| Compound | Symmetry | Case | Functional | Remark | Result |
|---|---|---|---|---|---|
| N2 Si1 | Pa-3 | under biaxial strain of -1.2% in the (001) plane | PBE0 | - | theoretical direct band gap 8.133 eV |
| Ca1 Na1 P1 | F-43m | - | PET-OMAD-S (machine-learned potential) | - | mean atomic volume 25.2 Å³ per atom |
| Al2 As1 In2 P3 | Pmm2 | - | DFT (PBEsol) | - | mean atomic volume 23.4 Å³ per atom |
| Hf2 Si1 | I4/mcm | ε_[110] = -1%, uniaxial | DFT (PBEsol) | - | theoretical VBM–CBM gap 0.00 eV |
| C2 Si1 Ta2 V1 | I4mm | - | r2SCAN+SOC | - | mean atomic volume 13.2 Å³ per atom |
| MgCuIn | F-43m | - | LAK | - | E<sub>form</sub> -0.05 eV per atom |
| Li5 Pt1 | P-62m | - | MACE-MPA-0 (machine-learned potential) | without LO-TO splitting | maximum zone-center phonon frequency (no LO-TO splitting) 398 cm⁻¹ |
| Zr2InC | R3m | - | mBEEF | - | mean atomic volume 18.2 Å³ per atom |